Calculated properties

r²SCAN+rVV10 run on hydroxylated β-Ga2O3(010), with 5.8 terminal OH and 5.8 bridging OH per nm², after adsorbing 0.7 HCl per nm², 1.37 nm² cell (remark: from a provisional projection) finished: ⟨ICOHP⟩ of Cl–Ga bonds, added Cl bound to 1 Ga = -5.86 eV, mean chlorine–gallium bond order (ICOBI) for added chlorine bound to 1 Ga = 0.71
r²SCAN+rVV10 run on initially bare GaAs(110), after adsorbing 11.8 Cl per nm², 1.35 nm² cell (remark: a rebuilt layer, which a real surface needn't reach; from a provisional projection) finished: ⟨ICOHP⟩ of Cl–Ga bonds, added Cl bound to 1 Ga = -6.90 eV, mean chlorine–gallium bond order (ICOBI) for added chlorine bound to 1 Ga = 0.92
r²SCAN+rVV10 run on surface formed by adsorbing HCl on bare GaN(101̄0) at an areal density of 6.1 nm⁻², in-plane supercell area: 0.99 nm2 (remark: from a provisional projection) finished: ⟨ICOHP⟩ of Cl–Ga bonds, added Cl bound to 1 Ga = -7.09 eV, mean chlorine–gallium bond order (ICOBI) for added chlorine bound to 1 Ga = 0.88